[r2SCAN meta-GGA] SiC (P6_3mc, no. 186), Mg_Si at the C core of the vacancy-type Frank partial, polytype 4H, Burgers vector b = 1/4[0001], line sense ⟨11-20⟩, fault lying in (0001), best core structure located, defects 12.3 Å apart along the core: d_min(Mg–X) in bulk, X = any neighboring atom, charge state -2 = 2.08 angstrom, net charge on the magnesium atom from Löwdin population analysis, for the bulk defect with total charge -2 = 1.58 e